formula  system  functional  interatomic distance R(Pt-F) for the bond cleaved during the reaction [Å]  bond order (Mayer) of the Pt–F bond broken on going from reactants to products  interatomic distance R(H-O) for the bond cleaved during the reaction [Å]  bond order (Mayer) of the H–O bond broken on going from reactants to products  r(Pt–O) for the bond made in the reaction [Å]  Mayer bond order of the Pt–O bond formed in the reaction
the product complex of the gas-phase protolysis PtF6 + CH3C(O)OH → Pt(CH3C(O)O)F5 + HF  triplet  ωB97X-D3(BJ)  3.73  0.02  2.77  0.00  2.03  0.53